Computed values

formula  space group  system  theory  remark  energy of defect formation with the Fermi level at the gap centre [eV]  defect charge state q (E_F at midgap) [e]
3C-carborundum  F-43m  interstitial Ru atom (Ru_i), using elemental reference phases for the atomic chemical potentials  rev-vdW-DF2 with HSE06 band edges  a lower state may be missing; not checked against measurements  6.44  2
HfZrO4  Cmmm  Er on Hf's site, with the pure elements as reservoirs  rev-vdW-DF2 with HSE06 band edges  the guest's 4f shell is frozen; not checked against measurements  0.90  -1